DFT results

Bi_Ge or Bi_Si at the SiO2/Si0.5Ge0.5(001) interface, impurity sheet density 1.62×10¹⁴ cm⁻² / r2SCAN meta-GGA (remark: includes band bending; an idealized interface; this method failed its lab check) / ΔV_dopant (electron energy, SiO2 − Si0.5Ge0.5): -0.27 eV
As_Ge or As_Si at the SiO2/Si0.5Ge0.5(001) interface, impurity sheet density 1.62×10¹⁴ cm⁻² / HSE06 hybrid DFT (remark: includes band bending; an idealized interface; this method failed its lab check) / ΔV_dopant (electron energy, SiO2 − Si0.5Ge0.5): -0.68 eV
F_i at the SiO2/Si0.75Ge0.25(001) heterointerface, impurity sheet density 1.66×10¹⁴ cm⁻² / HSE06 hybrid DFT (remark: another sort of site lies lower; includes band bending; a lone dopant may differ; an idealized interface; this method failed its lab check) / ΔV_dopant (electron energy, SiO2 − Si0.75Ge0.25): 0.19 eV
In in place of Si at the interface of SiO2 on Si(001), graded model, 1.69×10¹⁴ per cm² / HSE06 hybrid DFT (remark: includes band bending; a lone dopant may differ; an idealized interface; this method failed its lab check) / upward shift of the SiO2 band edges relative to silicon caused by the dopant: 0.42 eV
substitutional Sb on the Ge site at the GeO2/Ge(111) interface, impurity sheet density 1.79×10¹⁴ cm⁻² / HSE06 hybrid DFT (remark: another sort of site lies lower; includes band bending; an idealized interface; this method failed its lab check) / upward shift of the GeO2 band edges relative to germanium caused by the dopant: -0.44 eV
interfacial Na interstitial in the abrupt model of SiO2 on Si(110), impurity sheet density 1.59×10¹⁴ cm⁻² / r2SCAN meta-GGA (remark: includes band bending; a lone dopant may differ; an idealized interface; this method failed its lab check) / upward shift of the SiO2 band edges relative to silicon caused by the dopant: -2.26 eV
In_Ge or In_Si at the SiO2/Si0.75Ge0.25(001) interface, impurity sheet density 0.83×10¹⁴ cm⁻² / r2SCAN meta-GGA (remark: includes band bending; an idealized interface; this method failed its lab check) / ΔV_dopant (electron energy, SiO2 − Si0.75Ge0.25): 0.23 eV
substitutional Sb at the SiO2/Si(001) interface, Si site, rough interface model, impurity sheet density 1.69×10¹⁴ cm⁻² / HSE06 hybrid DFT (remark: includes band bending; an idealized interface; this method failed its lab check) / upward shift of the SiO2 band edges relative to silicon caused by the dopant: -0.51 eV